Formula  Case  Theory  Outward normal displacement of Br at t = 18.39 fs [Å]  Outward normal displacement of Br at t = 38.19 fs [Å]  Outward normal displacement of Br at t = 62.39 fs [Å]  Outward normal displacement of Br at t = 90.99 fs [Å]  Outward normal displacement of Br at t = 128.39 fs [Å]
clean Ge(100)-p(2×2) buckled-dimer surface after addition of 1.6 HBr per nm²  recoil ejection of Br from the surface, outermost Br atom with 1 Br-Ge bond to the surface, 3.871 eV recoil along the outward surface normal, 1.28 nm² cell, 0 K, single trajectory  r²SCAN molecular dynamics  0.54  1.04  1.54  2.01  2.50